Computed values

Q: What does r2SCAN give for a neutral vacancy on the Mg sublattice (VMg) (site 2 of 3) in Mg₉LaY₂ intermetallic [C2/m] (36-atom host supercell)?
A: The D(E) averaged from about 0.4 eV below to about 0.4 eV above E_F is 0.839 states/eV per atom.

Task: estimate the HISS result for a neutral vacancy on the C sublattice (VC) (site 1 of 2) in Ti₈C₃N₂ [C2/m] (26-atom host supercell).
Answer: D(E) averaged from about 0.4 eV below to about 0.4 eV above E_F 0.443 states/eV per atom

Task: estimate the OFR2 result for NbRh₂Al₃ intermetallic [P4/mmm].
Answer: D(E) averaged from about 0.4 eV below to about 0.4 eV above E_F 0.379 states/eV per atom

Task: estimate the HSE12s result for HfPd9Zn2 [P4/mmm].
Answer: D(E) averaged from about 0.4 eV below to about 0.4 eV above E_F 0.577 states/eV per atom

Q: What does PBEsol give for a neutral Mo antisite on the Al site (MoAl) (next to 6 Al, 2 Cu, 2 Mo and 2 W) in WMo₃Cu₂Al₁₀ intermetallic [Cmmm] (32-atom host supercell)?
A: The D(E) averaged from about 0.4 eV below to about 0.4 eV above E_F is 0.343 states/eV per atom.

Task: estimate the r2SCAN result for Sr substituting for Y in YB4 [P4/mbm] (1 in 8).
Answer: D(E) averaged from about 0.4 eV below to about 0.4 eV above E_F 0.118 states/eV per atom

Task: estimate the HSE06+D3(BJ) result for the copper rhodium iodide Cu₂RhI₆ [R3̄].
Answer: D(E) averaged from about 0.4 eV below to about 0.4 eV above E_F 0.751 states/eV per atom

Task: estimate the PBEsol result for RuCo2CuAl4 [R-3m].
Answer: D(E) averaged from about 0.4 eV below to about 0.4 eV above E_F 0.556 states/eV per atom

Q: What does PBEsol+SOC give for Mn substituting for Al (6-fold site) in δ-Al3Ni2 [P-3m1] (1 in 18)?
A: The D(E) averaged from about 0.4 eV below to about 0.4 eV above E_F is 0.340 states/eV per atom, the total spin moment m_s of the cell is 4.229 Bohr magnetons, the max. atomic spin moment m_s is 3.476 Bohr magnetons and the maximum absolute site-resolved orbital moment m_orb is 0.016 Bohr magnetons.

Q: What does HSE06+D3(BJ) give for La incorporated on the Ta sublattice (LaTa) (site 2 of 2) in 1T'-TaTe₂ (5.56% La doping) (remark: doubtful: the cells may differ in a second way, such as a distortion that only some of them made, so their differences needn't come from the stated change)?
A: The D(E) averaged from about 0.4 eV below to about 0.4 eV above E_F is 0.284 states/eV per atom.

Task: estimate the HISS result for Re substituting for Sn in delta-AuSn [P63/mmc] (1 in 16).
Answer: D(E) averaged from about 0.4 eV below to about 0.4 eV above E_F 0.275 states/eV per atom, spin polarisation near the Fermi level 2.35 % and max. atomic spin moment m_s 3.715 Bohr magnetons

Task: estimate the HSE06 result for PtAu₃ intermetallic [P6̄m2] (remark: doubtful).
Answer: D(E) averaged from about 0.4 eV below to about 0.4 eV above E_F 0.343 states/eV per atom

Task: estimate the HSE06 result for P incorporated on the As sublattice (PAs) in barium rhodium tin arsenide BaRh₂SnAs [I4mm] (substitution level 1/5).
Answer: D(E) averaged from about 0.4 eV below to about 0.4 eV above E_F 0.347 states/eV per atom

Q: What does optB88-vdW give for a neutral Ga antisite on the La site (GaLa) in MgLaPd₂Ga intermetallic [I4̄m2] (25-atom host supercell)?
A: The D(E) averaged from about 0.4 eV below to about 0.4 eV above E_F is 0.521 states/eV per atom.

Task: estimate the HSE06 result for Se incorporated on the Te sublattice (SeTe) in A15 Nb₃Te (12.5% Se doping).
Answer: D(E) averaged from about 0.4 eV below to about 0.4 eV above E_F 0.403 states/eV per atom

Q: What does PBEsol give for HfTi₃V₆Mo₄ intermetallic [Cm]?
A: The D(E) averaged from about 0.4 eV below to about 0.4 eV above E_F is 1.354 states/eV per atom and the energy of mixing ΔE_mix (reference states: Ti₂V₃Mo₂ and Hf₂V₃Mo₂, both in space group R3̄m) is 2.578 meV per atom.

Q: What does r2SCAN+D3(BJ)-ATM+SOC give for a neutral vacancy on the Ca sublattice (VCa) in CaAu intermetallic [Cmcm] (24-atom host supercell)?
A: The D(E) averaged from about 0.4 eV below to about 0.4 eV above E_F is 0.489 states/eV per atom.

Task: estimate the MS0 result for Ta2Pt3S2Se8 [C2/m].
Answer: D(E) averaged from about 0.4 eV below to about 0.4 eV above E_F 0.287 states/eV per atom

Task: estimate the PBEsol result for As incorporated on the Si sublattice (AsSi) in Ti₅GeSi₂ [Fmmm] (substitution level 1/8).
Answer: D(E) averaged from about 0.4 eV below to about 0.4 eV above E_F 0.982 states/eV per atom

Q: What does MS-PBEl give for a neutral vacancy on the Pt sublattice (VPt) (site 1 of 3) in Pt₅Cu intermetallic [Cmmm] (36-atom host supercell)?
A: The D(E) averaged from about 0.4 eV below to about 0.4 eV above E_F is 1.093 states/eV per atom.

Task: estimate the HSEsol result for Mo3Ir [Pm-3n].
Answer: D(E) averaged from about 0.4 eV below to about 0.4 eV above E_F 0.885 states/eV per atom

Q: What does HSE06 give for Cd substituting for Cu in BaCuBi [P-6m2] (1 in 8)?
A: The D(E) averaged from about 0.4 eV below to about 0.4 eV above E_F is 0.300 states/eV per atom.

Task: estimate the r2SCAN result for the chromium tin silicide Cr₂Sn₃Si [C2] (remark: not the ground state; doubtful: it relaxed to a cell whose proportions differ from the given one's by over 8%).
Answer: D(E) averaged from about 0.4 eV below to about 0.4 eV above E_F 0.568 states/eV per atom, spin polarisation near the Fermi level 11.71 %, max. atomic spin moment m_s 3.601 Bohr magnetons and energy of mixing ΔE_mix (reference states: CrSi₂ and CrSn₂, both in space group Fddd) 184.3 meV per atom

Q: What does OFR2 give for W₃Ru₃Pt₂ intermetallic [Pmmm]?
A: The D(E) averaged from about 0.4 eV below to about 0.4 eV above E_F is 0.643 states/eV per atom.

Q: What does HSE06 give for a neutral vacancy on the Ta sublattice (VTa) (site 2 of 3) in tantalum niobium carbide Ta₃NbC [P1̄] (30-atom host supercell)?
A: The D(E) averaged from about 0.4 eV below to about 0.4 eV above E_F is 0.576 states/eV per atom.

Task: estimate the r2SCAN result for a neutral vacancy on the S sublattice (VS) in zirconium sulfide Zr₂S [P6₃/mmc] (24-atom host supercell).
Answer: D(E) averaged from about 0.4 eV below to about 0.4 eV above E_F 0.559 states/eV per atom

Task: estimate the r2SCAN+rVV10 result for the barium silver oxide BaAgO₂ [Cmmm].
Answer: D(E) averaged from about 0.4 eV below to about 0.4 eV above E_F 0.173 states/eV per atom

Q: What does r2SCAN give for Sc substituting for Nb in A15 Nb3Ge [Pm-3n] (4.17% Sc)?
A: The D(E) averaged from about 0.4 eV below to about 0.4 eV above E_F is 1.001 states/eV per atom.

Task: estimate the PBEsol result for the nickel gold antimonide NiAu₂Sb₆ [P3̄1m].
Answer: D(E) averaged from about 0.4 eV below to about 0.4 eV above E_F 0.429 states/eV per atom

Q: What does PBEsol give for Sr₄Mg₄GaSn₃ intermetallic [Pm]?
A: The D(E) averaged from about 0.4 eV below to about 0.4 eV above E_F is 0.342 states/eV per atom and the energy of mixing ΔE_mix (reference states: SrMgSn and SrMgGa, both in space group Pnma) is 2.865 meV per atom.

Task: estimate the r2SCAN+rVV10+SOC result for LiRhGa₂ intermetallic [Fm3̄m].
Answer: D(E) averaged from about 0.4 eV below to about 0.4 eV above E_F 0.337 states/eV per atom

Q: What does r2SCAN+D4 give for a neutral Ca vacancy in Ca2AgCu4As3 [P-4m2] (30-atom cell)?
A: The D(E) averaged from about 0.4 eV below to about 0.4 eV above E_F is 0.277 states/eV per atom.